Computed values

A gallium dopant on a magnesium site complexed with a titanium dopant on a magnesium site in magnesium oxide (space group Fm-3m, No. 225) (charge -1, spin 1, about C2v symmetry, nucleus: Mg with 6 O at 2.10 to 2.15 Å, 2.87 Å from the atom with the most spin, mean of 4 alike) was studied in DD-PBE0 on HSE06 geometries, where its magnesium-25 quadrupole coupling constant eQV_zz/h equals 3.02 MHz and its Voronoi spin population of the atom equals 0.014 electrons.